{"compound": "tetragonal intermetallic SrCuPtSn₂", "space_group": "I-4m2", "system": "same cell size and shape as SrCuPtGe₂", "method": "r²SCAN", "density of states within about 0.2 eV of the Fermi level [states/eV per atom]": 0.412, "Drude plasma energy (mean over directions) [eV]": 5.915, "Drude plasma energy (in the basal plane) [eV]": 5.695, "Drude plasma energy (along c) [eV]": 6.331, "resistivity times mean free path, ρλ (mean over directions) [10⁻¹⁶ Ω m²]": 11.95, "resistivity times mean free path, ρλ (in the basal plane) [10⁻¹⁶ Ω m²]": 12.28}
{"compound": "tetragonal intermetallic FeCoNi₂", "space_group": "P4/mmm", "system": "-1% biaxial strain parallel to (001)", "method": "SCAN", "magnetic moment [μB per atom]": 1.47}
{"compound": "rhombohedral ordered SnS₀.₂₅Se₀.₇₅", "space_group": "R-3m", "system": "-2.4% uniaxial strain parallel to [1-100]", "method": "GGA-PBEsol", "lowest optical phonon at the zone centre (negative if imaginary) [cm⁻¹]": 34.51}
{"compound": "KNa2BiBr6", "space_group": "R3", "system": "+1.6% biaxial strain in the (0001) plane", "method": "LDA", "volume [Å³ per atom]": 31.2}
{"compound": "trigonal Pb₂SnS₂Te", "space_group": "P-3m1", "system": "at 2 gigapascals", "method": "r2SCAN-L", "calculated band gap [eV]": 0.33}
{"compound": "TiPd2", "space_group": "I4/mmm", "system": "+2% uniaxial strain along [100]", "method": "vdW-DF2", "volume [Å³ per atom]": 16.8}
{"compound": "tetragonal LaRuBN", "space_group": "P4/nmm", "method": "MACE-MPA-0 (machine-learned potential)", "shear modulus (Hill average) [GPa]": 40.85, "Young's modulus (Hill average) [GPa]": 110.0, "elastic constant C11 [GPa]": 172.8, "elastic constant C12 [GPa]": 114.6, "elastic constant C13 [GPa]": 83.08, "elastic constant C33 [GPa]": 171.6}
{"compound": "tetragonal intermetallic Fe₂Pd₃Au", "space_group": "P4/mmm", "method": "r²SCAN", "lowest optical phonon at the zone centre (negative if imaginary) [cm⁻¹]": 61.46}